Calculated properties

| Compound | Space group | System | Functional | Remark | Result |
|---|---|---|---|---|---|
| oxygen interstitial (O_i) in amorphous InGaZnO4 | - | site whose relaxed geometry at charge 0 is a peroxide anion, neighbors Ga at 1.95 and 2.16 Å for one O, Zn at 1.99 Å and Ga at 2.03 Å for its partner, E_F at the bottom of the conduction band, ½O2 as reference | HISS | a learned potential made the glass; not checked against measurements, and a related check on crystals missed; a single hole may be bound too weakly; one site in one model; includes a lasting rearrangement of the glass | defect formation energy, q = -1 0.27 eV |
| Li2Si | R-3m | geometry optimized at the r²SCAN level | r2SCAN meta-GGA | - | average Fermi velocity 8.11 ×10⁵ m/s |